Computed values

formula, space group, theory, result
InSb₇, No. 229, GGA-PBE, electronic DOS in a window of about ±0.4 eV centered on the Fermi energy 0.595 states/eV per atom; max. Γ phonon freq. (computed cell) 90.12 cm-1
B1 zinc telluride, -, PBE+D3(BJ), electronic DOS in a window of about ±0.4 eV centered on the Fermi energy 0.414 states/eV per atom
Hf₂Ta₃Nb₃C₈, No. 1, r²SCAN, electronic DOS in a window of about ±0.4 eV centered on the Fermi energy 0.295 states/eV per atom
Ta4Zn5, I4/mmm, WC, electronic DOS in a window of about ±0.4 eV centered on the Fermi energy 0.500 states/eV per atom